First-principles data

dinickel silicide (Ni2Si) (Pnma), point defect Pd_i by PBEsol on r²SCAN geometries (remark: not checked against measurements; it pushes an atom of Ni off its site) -> solution energy of Pd relative to bulk Pd 3.18 eV
tungsten carbide (WC) (P-6m2), point defect Ge_W, rich limits set by the pure elements or spontaneous vacancies, ignoring other compounds by optB86b-vdW on r²SCAN geometries (remark: not checked against measurements) -> heat of solution of bulk germanium at the W-rich limit 5.47 eV, heat of solution of bulk germanium at the C-rich limit 4.98 eV
Zr2Al2O7 with an amorphous structure, one N2 molecule, at one cell's lowest site, centred 2.17 Å from the nearest atom of the undisturbed glass, closest contact N to Zr 2.47 Å by PBE0-D3(BJ) on r²SCAN+rVV10 geometries (remark: not checked against measurements; a learned potential made the glass; bonds of the glass change; for the intact gas, which may also react with the glass) -> solution energy (relative to the free gas, negative if bound) 1.27 eV
an extra Co atom in amorphous GeSe, charge +2, Fermi level at mid-gap, mean over cells' lowest sites by r²SCAN (remark: not checked against measurements; a learned potential made the glass) -> solution energy referenced to bulk Co 0.32 eV, solution energy with a gas-phase Co atom as reference -4.31 eV
AuAl2 (Fm-3m), Cu on Al's site, rich limits set by the pure elements or spontaneous vacancies, ignoring other compounds by r²SCAN (remark: not checked against measurements) -> heat of solution of bulk copper at the Au-rich limit 0.38 eV, heat of solution of bulk copper at the Al-rich limit 1.10 eV
WN (Pm-3m), interstitial Sc by PBEsol on r²SCAN geometries (remark: not checked against measurements) -> solution energy of Sc relative to bulk Sc -2.81 eV
hafnium mononitride (HfN) (Fm-3m), Ar bound to the N vacancy, Ar next to 6 Hf and 12 N, including the vacancy's formation, Ar taken from Ar gas, removed N referred to the pure element by PBEsol on rescaled r²SCAN geometries (remark: not checked against measurements) -> heat of solution without zero-point correction 12.59 eV, solution energy E_sol with r²SCAN ZPE 12.63 eV
niobium disilicide (NbSi2) (P6222), point defect Mn_i by RPBE on r²SCAN geometries (remark: not checked against measurements) -> solution energy of Mn relative to bulk Mn 1.84 eV
an extra W atom in amorphous Si3N4, charge +1, Fermi level at mid-gap, mean over cells' lowest sites by HSE06 on r²SCAN geometries (remark: not checked against measurements; a learned potential made the glass; the guest binds to a flaw of the glass in some cells; the glass settled further in some cells) -> solution energy with a gas-phase W atom as reference -4.22 eV
WSi2 (I4/mmm), K on Si's site, rich limits set by the pure elements or spontaneous vacancies, ignoring other compounds by optB86b-vdW on r²SCAN geometries (remark: not checked against measurements; may not be converged with the cell's size) -> heat of solution of bulk potassium at the W-rich limit 5.99 eV, heat of solution of bulk potassium at the Si-rich limit 6.45 eV
amorphous GeS2, one Cl2 molecule, at one cell's lowest site, centred 1.41 Å from the nearest atom of the undisturbed glass, closest contact Cl to S 2.76 Å by PBE0-D3(BJ) on r²SCAN+rVV10 geometries (remark: not checked against measurements; a learned potential made the glass; for the intact gas, which may also react with the glass) -> solution energy (relative to the free gas, negative if bound) -0.42 eV
pentatitanium trisilicide (Ti5Si3) (P63/mcm), vanadium interstitial by optB86b-vdW on r²SCAN geometries (remark: not checked against measurements) -> solution energy of V relative to bulk V 2.25 eV
rhodium aluminide (RhAl) (Pm-3m), point defect Fe_Rh by PBEsol on r²SCAN geometries (remark: not checked against measurements) -> defect formation energy of dissolved Fe, chemical potentials fixed by bulk Fe and bulk Rh 1.22 eV
niobium monocarbide (NbC) (Fm-3m), point defect Cd_i by RPBE on r²SCAN geometries (remark: not checked against measurements; the ideal crystal is unstable in this method; it pushes an atom of C off its site) -> solution energy of Cd relative to bulk Cd 9.93 eV
interstitially incorporated Sn in amorphous Ta2O5, charge +3, Fermi level at mid-gap, mean over cells' lowest sites by HSE06 on r²SCAN geometries (remark: not checked against measurements; a learned potential made the glass; the glass settled further in some cells) -> solution energy with a gas-phase Sn atom as reference -3.79 eV
PtAl2 (Fm-3m), interstitial O, most stable site, O taken from H2O with release of H2 by PBEsol on rescaled r²SCAN geometries (remark: not checked against measurements; the lowest interstitial has a host atom off its site, which may take a high barrier to reach; in the undisturbed crystal it would dissolve less, bind to vacancies more strongly and perhaps move faster) -> heat of solution without zero-point correction 0.36 eV, solution energy E_sol with r²SCAN ZPE 0.13 eV
zirconium mononitride (ZrN) (Fm-3m), point defect Re_Zr by RPBE on r²SCAN geometries (remark: not checked against measurements) -> defect formation energy of dissolved Re, chemical potentials fixed by bulk Re and bulk Zr 4.80 eV
Nb4N3 (I4/mmm), point defect Ge_i by RPBE on r²SCAN geometries (remark: not checked against measurements) -> solution energy of Ge relative to bulk Ge 3.61 eV
amorphous Si44O66 cell representing SiOₓ at x = 1.5, one NH3 molecule, at one cell's lowest site, centred 2.84 Å from the nearest atom of the undisturbed glass, closest contact H to O 2.22 Å by r²SCAN+rVV10 (remark: not checked against measurements; the glass is a bond-switching model) -> solution energy (relative to the free gas, negative if bound) -0.66 eV, vibrational zero-point contribution to the solution energy E_sol 0.09 eV
RuTi (Pm-3m), point defect Cd_Ru by r²SCAN (remark: not checked against measurements) -> defect formation energy of dissolved Cd, chemical potentials fixed by bulk Cd and bulk Ru 2.72 eV
interstitially incorporated Ti in amorphous Si4O5N2, charge +1, Fermi level at mid-gap, mean over cells' lowest sites by HSE06 on r²SCAN geometries (remark: not checked against measurements; a learned potential made the glass) -> solution energy with a gas-phase Ti atom as reference -3.92 eV
an extra La atom in amorphous HfSiO4, charge +3, Fermi level at mid-gap, mean over cells' lowest sites by HSE06 on r²SCAN geometries (remark: not checked against measurements; a learned potential made the glass; the glass settled further in some cells) -> solution energy with a gas-phase La atom as reference -9.38 eV
interstitially incorporated P in amorphous Zr41Si11N48, relaxed from the largest voids, mean over sites by RPBE on r²SCAN geometries (remark: not checked against measurements; a learned potential made the glass) -> solution energy referenced to bulk P -0.09 eV
niobium trialuminide (NbAl3) (I4/mmm), point defect Rh_Nb by RPBE on r²SCAN geometries (remark: not checked against measurements) -> defect formation energy of dissolved Rh, chemical potentials fixed by bulk Rh and bulk Nb 0.08 eV
Ta5N6 (P63/mcm), interstitial Re by optB86b-vdW on r²SCAN geometries (remark: not checked against measurements) -> solution energy of Re relative to bulk Re 4.17 eV
GeSe2 with an amorphous structure, one HCl molecule, at one cell's lowest site, centred 3.35 Å from the nearest atom of the undisturbed glass, closest contact H to Se 2.35 Å by r²SCAN+rVV10 (remark: not checked against measurements; a learned potential made the glass) -> solution energy (relative to the free gas, negative if bound) -0.37 eV, vibrational zero-point contribution to the solution energy E_sol 0.03 eV
dimolybdenum carbide (Mo2C) (Pbcn), point defect Os_C by RPBE on r²SCAN geometries (remark: not checked against measurements) -> defect formation energy of dissolved Os, carbon chemical potential from diamond, Os from its bulk 5.52 eV
interstitially incorporated Ni in amorphous Al3O3N, charge -1, Fermi level at mid-gap, mean over cells' lowest sites by PBEsol on r²SCAN geometries (remark: not checked against measurements; a learned potential made the glass) -> solution energy referenced to bulk Ni 3.78 eV, solution energy with a gas-phase Ni atom as reference -1.68 eV
an extra Ir atom in amorphous ZrSiO4, charge -1, Fermi level at mid-gap, mean over cells' lowest sites by DD-PBE0 on r²SCAN geometries (remark: not checked against measurements; a learned potential made the glass) -> solution energy with a gas-phase Ir atom as reference -1.59 eV
Cu (Fm-3m), Br trapped at a vacancy, Br next to 12 Cu, including the vacancy's formation, Br taken from HBr with release of H2 by PBEsol on rescaled r²SCAN geometries (remark: not checked against measurements) -> heat of solution without zero-point correction 2.50 eV, solution energy E_sol with r²SCAN ZPE 2.49 eV
one excess Pd atom in hydrogenated a-SiN at 20 at.% H, charge +1, Fermi level at mid-gap, mean over cells' lowest sites by r²SCAN+rVV10 on r²SCAN geometries (remark: not checked against measurements; the glass is a bond-switching model) -> solution energy referenced to bulk Pd 2.08 eV, solution energy with a gas-phase Pd atom as reference -2.36 eV
Na2Si2O5 with an amorphous structure, one N2 molecule, at one cell's lowest site, centred 2.85 Å from the nearest atom of the undisturbed glass, closest contact N to Na 2.45 Å by r²SCAN+rVV10 (remark: not checked against measurements; a learned potential made the glass) -> solution energy (relative to the free gas, negative if bound) -0.19 eV, vibrational zero-point contribution to the solution energy E_sol 0.05 eV